First-principles data

unimolecular rate theory on r2SCAN-D4//PBE0-D3(BJ) gives gaseous Ni(PF3)4 (N2 bath gas at 100 Pa, reactant at 10 Pa) (remark: the same calculation in ωB97M-V missed its lab check on main-group rates) a log10 of an upper bound on the total one-step unimolecular decomposition rate in s⁻¹ (100 °C) of -4.4, a log10 of an upper bound on the total one-step unimolecular decomposition rate in s⁻¹ (200 °C) of 0.8, a log10 of an upper bound on the total one-step unimolecular decomposition rate in s⁻¹ (300 °C) of 4.1 and a temperature at which an upper bound on the total one-step unimolecular decomposition rate reaches 0.01 s⁻¹ of 140 °C.